Computed values

Compound & Space group & Functional & Result \\
\hline
Rb₂SiS₃ & C2/m, No. 12 & strained cells' levels (r²SCAN, without spin-orbit coupling) & holes' deformation potential 1.3 eV \\
HfZr₂Ir₃ & Immm, No. 71 & r2SCAN & calculated band gap 0.00 eV \\